Calculated properties

Formula  System  Method  Remark  Enthalpy at 298 K relative to the separated reactants [kJ/mol]
product-side complex on the gas-phase ligand-exchange pathway from Mo(CH3)3F3 + Al(CH3)3 to Mo(CH3)4F2 + Al(CH3)2F  singlet state  r2SCAN-D4//ωB97X-D3(BJ)  not checked against measurements  -177.8
reactant complex (RC) of the silylation InF3(g) + SiHCl3(g) → In(SiCl3)F2(g) + HF(g)  singlet state  PBE0-D3(BJ)//ωB97X-D3(BJ)  not checked against measurements  -44.0
product adduct Nb(N(CH3)2)4(HCOO)···HN(CH3)2 of the gas-phase protolysis of Nb(N(CH3)2)5 by HCOOH  singlet state  PW6B95-D3(BJ)//ωB97X-D3(BJ)  not checked against measurements  -131.5
reactant complex of the gas-phase protolysis TaH2Cp2F + HF → TaHCp2F2 + H2  singlet state  PBE0-D3(BJ)//ωB97X-D3(BJ)  not checked against measurements  -54.2